Simulation summary

BaSrAg intermetallic [No. 107] | DFT-r2SCAN | average DOS within approximately ±0.2 eV of the Fermi level 1.014 states/eV per atom | Drude ħω_p (rms average over x, y and z) 3.475 eV | in-plane Drude plasma frequency 3.461 eV | c-axis Drude plasma frequency 3.504 eV | direction-averaged resistivity scaling figure of merit (ρ0λ) 18.66 10⁻¹⁶ Ω m² | resistivity–mean free path product in the basal plane 17.56 10⁻¹⁶ Ω m²
Ga2AlBSb4 [No. 156], +1% (0001) biaxial strain | DFT-PBEsol (remark: without LO-TO splitting) | highest-frequency Γ mode without LO–TO splitting 516 cm^-1